Calculated properties

At the DFT (r2SCAN) level, Ir₂RhTa (space group No. 123) shows a formation energy per atom of -0.7 eV atom⁻¹.
According to DFT (PBEsol), LaPtPb3 (space group I4mm) has a formation energy per atom of -0.3 eV atom⁻¹.
Experimentally, PbO2 (β, tetragonal, P42/mnm) has a formation enthalpy of -0.9556 eV/atom (298 K). At the N12 level, PbO2 (space group C2/m) shows a formation energy per atom of -0.8 eV atom⁻¹.
At the DFT (PBEsol) level, ZrSc₂N₃ (space group No. 164) shows a formation energy per atom of -2.1 eV atom⁻¹.
According to SevenNet-l3i5 (machine-learned potential), La2SeSCl2 (space group Pmn21) has a formation energy per atom of -2.2 eV atom⁻¹.
At the DFT (r2SCAN) level, IrLa₂Ca₂ (space group No. 123) shows a formation energy per atom of -0.4 eV atom⁻¹.
According to DFT (PBEsol), Mg4PdAg2 (space group R-3m) has a formation energy per atom of -0.3 eV atom⁻¹.
At the DFT-LDA level, Zn₂Mg₂SeTe₃ (space group No. 8) (remark: doubtful: it includes the strain energy of another functional's geometry) shows a formation energy per atom of -0.7 eV atom⁻¹.
According to DFT (r2SCAN), HfS₂Br₂ (space group No. 2) (remark: doubtful: it includes the strain energy of another functional's geometry) has a formation energy per atom of -1.4 eV atom⁻¹.
At the TM level, AlGa₂ScN₄ (space group No. 10) shows a formation energy per atom of -0.9 eV atom⁻¹.
At the SOGGA level, SnZnZrAg (space group No. 47) shows a formation energy per atom of -0.4 eV atom⁻¹.
At the r2SCAN+rVV10 level, Mg2In3AlO8 (space group R-3m) shows a formation energy per atom of -2.4 eV atom⁻¹.